Calculated properties

r2SCAN run on Ni2Al3 (No. 164), P(i), minimum-energy configuration, P_Al plus kicked-out Al, P coordination 6 Ni + 4 Al, off-lattice host Al finished: minimum P-Ni distance = 2.24 angstrom, minimum P-Al distance = 2.65 angstrom, P offset from the closest perfect-lattice Al position (a vacancy) = 0.33 angstrom